First-principles data

low quartz (SiO₂), Liᵢ–B_Si center, charge +1, spin 1/2, about C1 symmetry, nucleus: Li with 4 O at 1.90 to 2.07 Å, part of the defect, 1.9 Å from the atom with the most spin by DD-PBE0 on HSE06 geometries => isotropic hyperfine constant a(⁷Li) -3.96 MHz, axial component b of the ⁷Li hyperfine tensor (A∥ = A_iso + 2b) 3.35 MHz, e²qQ/h for ⁷Li 0.14 MHz, integrated spin magnetization in the atom's Voronoi volume 0.000 electrons